{"formula": "transition state of the gas-phase reaction Hf(CH3O)(MeCp)2(CH3) + Si(NH2)4 → Hf(MeCp)2(CH3)(NH2) + Si(NH2)3(OCH3)", "case": "singlet path, step 1 of 2; second reactant: a molecular model of an amino group; surface modeled: silicon nitride", "xc": "ωB97X-D3(BJ)", "Si-O distance (bond that the reaction forms) [Å]": 2.48, "Si-O Mayer bond order (bond that the reaction forms)": 0.11}
{"formula": "intermediate of the gas-phase ligand exchange Ir(acac)(CO)2 + SiH3N(CH3)2 → Ir(N(CH3)2)(CO)2 + SiH3OC(CH3)(CHC(CH3)(O))", "case": "singlet, with both the old and the new bonds; acac: acetylacetonate", "xc": "ωB97X-D3(BJ)", "Si-O distance (bond that the reaction forms) [Å]": 1.91, "Si-O Mayer bond order (bond that the reaction forms)": 0.75}